Task: estimate the r2SCAN+rVV10 result for the reaction C3H9Si* + H2 → C3H10Si + H* at a full inhibitor layer of (dimethylamino)trimethylsilane (bound by SiMe3(NMe2) + H* → SiC3H9* + C2H7N; 2.7 per nm²) on amorphous WO3 with 4.1 OH per nm² (a model of tungsten's native oxide) (1.46 nm² cell) (remark: this method missed its lab check on layers' densities and losses; a higher saddle may lie on the way; one patch of a glass that a learned potential made).
Answer: activation barrier relative to the adsorbed state 2.31 eV and transition-state energy relative to the separated reactants 2.24 eV

Q: What does HSE06-D3(BJ)//r2SCAN+rVV10 give for the reaction BuSH → SBu* + H* (by S-H scission, opening one of the surface's Si-Si bonds; BuSH = butanethiol) on Si(110), with one H on each top Si atom (1.25 nm² cell) (remark: r2SCAN+rVV10 missed its lab check on barriers)?
A: The activation barrier relative to the adsorbed state is 1.60 eV and the transition-state energy relative to the separated reactants is 1.13 eV.

Task: estimate the r2SCAN+rVV10 result for the reaction EtSH → SEt* + H* (by S-H scission, opening one of the surface's Si-O bonds; EtSH = ethanethiol) on methylated amorphous SiO2 (a model of SiOCH), with 2.8 Si-CH3 and 1.4 OH per nm² (1.45 nm² cell) (remark: this method missed its lab check on barriers; one patch of a glass that a learned potential made; the slab may have a lower form).
Answer: activation barrier relative to the adsorbed state 1.49 eV and transition-state energy relative to the separated reactants 0.87 eV

Q: What does rev-vdW-DF2//r2SCAN+rVV10 give for the reaction N-H* + Ru(EtCp)2 → N-Ru(EtCp)* + EtCpH (Ru(EtCp)2 = bis(ethylcyclopentadienyl)ruthenium) at a full inhibitor layer of HCOOH (bound by HCOOH + NH2* → CHO2* + NH3; 4.3 per nm²), less one molecule per cell, on a-Si₃N₄ with 4.3 NH₂/nm² and 4.3 NH/nm² (1.16 nm² periodic slab model) (remark: not checked against measurements; an unconfirmed saddle; crowded by its periodic images; its edge-sharing tetrahedra may be unusually reactive; one patch of a glass that a learned potential made; the slab has a lower form)?
A: The activation barrier relative to the adsorbed state is 2.97 eV.

Task: estimate the ωB97M-V//r2SCAN+rVV10 result for the reaction HfCl4 → HfCl3* + Cl* on adsorbate-free amorphous HfO₂ (1.19 nm² periodic slab model) (remark: r2SCAN+rVV10 missed its lab check on barriers; an unconfirmed saddle; one patch of a glass that a learned potential made; other bonds change too; the adsorbed molecule has a nearly broken bond).
Answer: activation barrier relative to the adsorbed state 0.03 eV

Q: What does rev-vdW-DF2 on r2SCAN+rVV10 geometries give for the reaction Si-O + H2O → Si-OH + H-O of one molecule with one Si-O bond in amorphous Y2Si2O7 (at one 1.64 Å bond picked as typical, with the attacked Si bonded to 4 O, and the leaving O to 1 Si and 2 Y at angles of 97° and 124° to the bond) (remark: barely checked against measurements; a learned potential made the glass; other bonds change too; probably about 0.2 eV too low, to judge by coupled cluster on molecules; the search is unsure in glasses with a metal; the highest of 2 saddles; includes the molecule's move from another atom, where it may react more easily; a higher saddle may lie on the way)?
A: The activation energy E_a from the lowest-energy pre-reaction state at the bond is 1.41 eV.

Q: What does rev-vdW-DF2//r2SCAN+rVV10 give for the reaction CH3* → CH2* + H* (decomposition of an adsorbed fragment; the group's H moves to a surface N atom that is three or more bonds from its site, and its C atom bonds to a surface Ga atom that is two bonds from its site) at two bonded surface atoms (Ga-CH3 and N-H) on otherwise adsorbate-free GaN(11-20) surface (1.14 nm² simulation cell) (remark: r2SCAN+rVV10 missed its lab check on barriers; a structure isn't fully relaxed)?
A: The ΔE‡ is 2.08 eV and the activation energy of the reverse reaction is 0.59 eV.

Q: What does r2SCAN+rVV10 give for the etch step (*Ge)2(*GeBr)GeBr + HBr(g) → (*Ge)2GeBr2 + *GeHBr (HBr breaking the Ge-Ge dimer bond) on Br-terminated Ge(100)-(2×1) (one Br per dimer atom) (lateral cell size: 1.28 nm²) (remark: this method missed its lab check on barriers)?
A: The E_a (from the adsorbed state) is 1.80 eV, the transition-state energy relative to the separated reactants is 1.61 eV, the reverse barrier height is 1.19 eV and the overall activation energy (maximum energy increase from any state to any subsequent state) is 1.80 eV.